r2SCAN run on palladium at the Σ9 (221)[1-10] symmetric tilt grain boundary in bcc molybdenum, Mo substitutional site, 0.8 Å off the boundary plane, 1 solute/0.89 nm² (remark: this method missed its lab check) finished: E_seg vs. substitutional solute in bulk Mo (E_seg < 0: segregation favored) = -1.49 eV